First-principles data

With rVV10, we obtain for C22H18O2 in P-1, #2 (remark: without LO-TO splitting) a highest zone-center phonon of 3139 cm-1.